Computed values

Calculations on SiH3 adsorbed on Si-terminated C54 TiSi2(111) with 8.8 × 10¹⁴ atoms/cm² of predeposited Si (supercell area of 1.36 nm²) with rev-vdW-DF2 yield a minimum Si(ads)-Si(surf) bond distance of 2.34 Å and a length of the Si–H bond in the adsorbed state of 1.49 Å. With rev-vdW-DF2, we obtain for SiHF adsorbed on Si-terminated hexagonal MoSi2(10-11) a minimum Si(ads)-Si(surf) bond distance of 2.44 Å, a shortest interfacial Si–Mo bond, adsorbate Si to surface Mo of 2.48 Å, a length of the F–Si bond in the adsorbed state of 1.62 Å and a length of the Si–H bond in the adsorbed state of 1.50 Å.